[PET-MAD-S 1.6+D3(BJ) (machine-learned potential)] CsK2P [Fm-3m, no. 225]: lowest q = 0 optical phonon frequency ν_opt (minus sign if imaginary) = 82.83 1/cm
[DFT (PBEsol)] rock-salt CsI: unit cell dimension a = 7.646 Å, theoretical density = 3.861 g/cm³, nearest-neighbor distance averaged over all atoms = 3.823 Å; vs measured: a = 7.66 Å (β, rock-salt); CsI (Pm-3m): density = 4.51 g/cm³ (298 K, unactivated)